Calculated properties

Formula, Space group, Theory, Remark, Energy relative to the composition-weighted average of In2Al2P3Sb and In2Al2As3Sb in their Amm2 forms [meV atom⁻¹]
In2Al2AsP2Sb, "Pm, no. 6", DFT-PBE, doubtful: it includes the strain energy of another functional's geometry, 5.062